| crystal | symmetry | theory | remark | energy of mixing from CdGa2S4 and CdAl2S4 in the I-4 structure [meV/atom] |
|---|---|---|---|---|
| tetragonal AlCdGaS₄ | I4̄ | PW91 | doubtful: it includes the strain energy of another functional's geometry | 0.834 |